SiH4 adsorbed on zinc-blende ZnS(110), with one H2S for each top Zn, a third of them split into SH and H, adsorbed as the whole molecule, 0.82 per square nanometre by r²SCAN+rVV10 (remark: the surface is metastable, as it has a lower form) => shortest non-bonded adsorbate Si to surface S distance 3.60 Å, maximum adsorption-induced Si–H bond length change 0.004 Å